Computed values

## Pt2CuCd (space group P4/mmm), no spin
r²SCAN results
computed electronic band gap: 0.00 eV

## double perovskite Ca2FeReO6
r²SCAN results
formation enthalpy: -2.42 eV atom⁻¹